First-principles data

Task: estimate the hybrid DFT (HSE06) result for the (11-20) surface of CdZn2S2Se (space group R3m) (3.9 Å film).
Answer: conduction band minimum below the vacuum level 3.1 eV

Q: What does r2SCAN+D3(BJ) give for a tetragonal SrRh<sub>2</sub>SiAs(100) slab (space group I4mm, no. 107) (8.2 Å film)?
A: The electron work function is 3.9 eV.

Task: estimate the DFT (LDA) result for Se substituting for Te (site 2 of 2) in La4GeTe3 (space group Cmmm) (1 in 12) (remark: doubtful: it includes the strain energy of another functional's geometry).
Answer: ΔE<sub>sub</sub> -0.8 eV

Task: estimate the r2SCAN+SOC result for a Si dopant on a Ga site (Si<sub>Ga</sub>) (12-fold site) in hexagonal LaCu<sub>4</sub>Ga<sub>6</sub> (space group P-6m2, no. 187) (1 in 18).
Answer: density of states within about 0.4 eV of the Fermi energy 0.304 states/eV per atom

Q: What does EAM (force field) give for a tetragonal Pt<sub>4</sub>Ag<sub>5</sub>(100) slab (space group I4/mmm, no. 139) (8.5 Å film)?
A: The specific surface energy is 1.4 J/m^2.

Task: estimate the DFT (r2SCAN) result for an In dopant on a Ti site (In<sub>Ti</sub>) in monoclinic Ti<sub>2</sub>Pd<sub>3</sub> (space group C2/m, no. 12) (1 in 12).
Answer: cell parameter a 4.645 angstrom, lattice parameter b 14.42 angstrom, cell length c 4.648 angstrom, average distance from the impurity site to the 12 nearest atoms 2.943 angstrom and ΔV/V (per-atom volumes) 1.026 %

Task: estimate the r2SCAN+rVV10 result for a tetragonal Sc<sub>2</sub>Mn<sub>2</sub>CSi<sub>2</sub>(100) slab (space group I4/mmm, no. 139) (7.5 Å film) (remark: doubtful: it includes the strain energy of another functional's geometry).
Answer: specific surface energy 1.8 J/m^2

Q: What does DFT (r2SCAN) give for a freestanding sheet of monoclinic MnSnSe<sub>4</sub> (space group P2/m, no. 10) (1 layer)?
A: The net spin moment is 0.5 Bohr magnetons per atom.